DFT results

crystal, system, functional, remark, result
amorphous In-Ga-Zn oxide (In:Ga:Zn = 1:3:6), "Zn atom (bonded to 4 O; 2.46 Å from the defect) at interstitial H (charge +1; as a hydroxyl; nearest metals Zn at 2.4 Å, Zn at 2.5 Å, Zn at 2.7 Å, Ga at 2.9 Å and In at 2.9 Å)", DFT (r2SCAN), such values missed their lab check; a learned potential made the glass, nuclear quadrupole coupling constant C_Q of ⁶⁷Zn 13.7 MHz; EFG tensor asymmetry 0.75
InGaZnO4 in the amorphous phase, "Zn atom (bonded to 5 O; to 4 O without the defect; 3.03 Å from the defect) at interstitial H (charge -1; as H on metal; nearest metals Ga at 1.8 Å, In at 1.9 Å, Ga at 2.7 Å, Zn at 3.0 Å and In at 3.1 Å)", DFT (r2SCAN), such values missed their lab check; a learned potential made the glass; usually not the lowest form at this charge, nuclear quadrupole coupling constant C_Q of ⁶⁷Zn -29.9 MHz; EFG tensor asymmetry 0.27
a-Ga-Zn-O (cation ratio Ga:Zn = 1:5), "Zn atom (with a share of the trapped electrons; neighbours O at 1.88, 1.99 and 2.09 Å; nearest metal Zn at 2.49 Å; 1.83 Å from the defect) at an O vacancy (charge 0; the missing O was bonded to 1 Ga and 3 Zn; nearest metals Zn at 1.3 Å, Zn at 1.6 Å, Zn at 1.8 Å, Ga at 2.3 Å and Zn at 3.3 Å)", HSE06 on r2SCAN geometries, such values missed their lab check; a learned potential made the glass, nuclear quadrupole coupling constant C_Q of ⁶⁷Zn -15.0 MHz; EFG tensor asymmetry 0.54
non-crystalline In–Ga–Zn oxide with [In]:[Ga]:[Zn] = 2:1:2, "Zn atom (bonded to 5 O at 1.99 to 2.26 Å), quenched, defect-free, sample ID 3", r2SCAN with semicore states, such values missed their lab check; a learned potential made the glass, nuclear quadrupole coupling constant C_Q of ⁶⁷Zn -6.4 MHz
amorphous In-Ga-Zn oxide (In:Ga:Zn = 2:1:3), "Zn atom (bonded to 4 O; 3.65 Å from the defect) at an O vacancy holding one H (charge +1; as H on metal; the missing O was bonded to 2 In, 1 Ga and 1 Zn; nearest metals In at 2.1 Å, In at 2.3 Å, Ga at 2.3 Å, Zn at 3.0 Å and Zn at 3.4 Å)", DFT (r2SCAN), such values missed their lab check; a learned potential made the glass, nuclear quadrupole coupling constant C_Q of ⁶⁷Zn -32.5 MHz; EFG tensor asymmetry 0.56
a-In-Zn-O (cation ratio In:Zn = 1:5), "Zn atom (bonded to 5 O; 3.96 Å from the defect) at interstitial H (charge -1; as H on metal; nearest metals Zn at 1.7 Å, Zn at 1.7 Å, In at 2.7 Å, In at 3.0 Å and Zn at 3.0 Å)", LAK on r2SCAN geometries, "such values missed their lab check; a learned potential made the glass; usually not the lowest form at this charge; the sign means little, as η is near 1", nuclear quadrupole coupling constant C_Q of ⁶⁷Zn 20.6 MHz
non-crystalline In–Ga–Zn oxide with [In]:[Ga]:[Zn] = 3:1:2, "Zn atom (bonded to 4 O; 3.41 Å from the defect) at an O vacancy holding two H (charge +2; as one H on metal and a hydroxyl; the missing O was bonded to 2 In and 1 Ga; nearest metals In at 2.1 Å, In at 2.4 Å, Ga at 2.4 Å, Ga at 3.2 Å and Zn at 3.5 Å)", DFT (r2SCAN), such values missed their lab check; a learned potential made the glass, nuclear quadrupole coupling constant C_Q of ⁶⁷Zn 27.1 MHz; EFG tensor asymmetry 0.64
non-crystalline In–Ga–Zn oxide with [In]:[Ga]:[Zn] = 1:3:2, "Zn atom (neighbours O at 1.96, 2.00 and 2.03 Å; H at 1.66 Å; nearest metal Zn at 3.04 Å; 1.66 Å from the defect) at interstitial H (charge -1; as H on metal; nearest metals Zn at 1.7 Å, Zn at 1.7 Å, Ga at 2.8 Å, Ga at 3.0 Å and Ga at 3.4 Å)", HSE06 on r2SCAN geometries, such values missed their lab check; a learned potential made the glass; usually not the lowest form at this charge, nuclear quadrupole coupling constant C_Q of ⁶⁷Zn 19.7 MHz; EFG tensor asymmetry 0.12